Simulation summary

- SiO₂ on a 4H-SiC(11̄00) substrate, interstitial H (charge +1; 2.1 Å into the 4H-SiC from the interface; nearest its centre are H at 0.0 Å, C at 1.1 Å and Si at 1.7 Å) in a stack: PBEsol on HSE06 geometries (remark: atoms' shifts narrowly missed their lab check; one small model of the interface) initial-state C 1s binding-energy shift caused by the defect (one atom 1.1 Å from the defect's centre) 0.95 eV, initial-state Si 2p binding-energy shift caused by the defect (one atom 1.7 Å from the defect's centre) 1.76 eV, initial-state Si 2p binding-energy shift caused by the defect (one atom 2.2 Å from the defect's centre) 0.41 eV, initial-state C 1s binding-energy shift caused by the defect (one atom 2.5 Å from the defect's centre, the lower in value of 2 sorts there) 0.95 eV, initial-state C 1s binding-energy shift caused by the defect (one atom 2.5 Å from the defect's centre, the higher in value of 2 sorts there) 1.07 eV, initial-state Si 2p binding-energy shift caused by the defect (mean over 2 atoms 2.5 Å from the defect's centre) 0.38 eV